{"compound": "hexagonal La2O3", "system": "N(O)–N(O) complex, -1 charge state, S = 1/2, on a 6-fold coordinated O site (mean O–La distance 2.73 Å) and a 4-fold one (mean O–La distance 2.39 Å), near-Cs symmetry", "method": "HSE06 hybrid DFT", "remark": "this charge is never the stable one", "total spin population on the La atoms [electrons]": 0.04, "total spin population on the N atoms [electrons]": 0.92, "total spin population on the O atoms [electrons]": 0.05}